Compound  Case  Method  Remark  Result
amorphous In-Ga-Zn oxide (In:Ga:Zn = 4:2:3)  In atom (bonded to 5 O; 3.86 Å from the defect) at an O vacancy holding two H (charge +2; as one H on metal and a hydroxyl; the missing O was bonded to 3 In; nearest metals In at 2.1 Å, In at 2.5 Å, Zn at 2.8 Å, In at 2.9 Å and Zn at 3.4 Å)  r²SCAN  not checked against measurements; a learned potential made the glass; without the cell's charged background, about 0.2 eV higher per unit of positive charge; with the core hole its sign may differ  initial-state contribution to the In 1s binding energy shift from the average over In atoms in the defect-free film -0.08 eV; initial-state ΔBE(In 1s) vs. the same atom without the defect 0.01 eV
α-cristobalite SiO$_2$(101) with a single-silanol density of 4.9 nm⁻²  band of the O-H stretch of weakly hydrogen-bonded OH bonded to Si (the higher in wavenumber of 2 such; one mode per cell) at the reacting site before the step O-HfCl3* + NH3 → O-HfCl2(NH2)* + HCl (earlier: HfCl4 binds at O-H and loses Cl as HCl), 1.6 nm² cell  GGA-PBEsol  -  d$_{avg}$ of the bonds involved in the stretching mode 0.977 angstrom